At the DFT (PBEsol) level, ordered SnTe0.25Se0.75 [#221] (remark: doubtful: the cell and its end members may not have kept one structure) shows an energy of mixing from SnTe and SnSe in the Fm-3m structure of 25.27 meV/atom.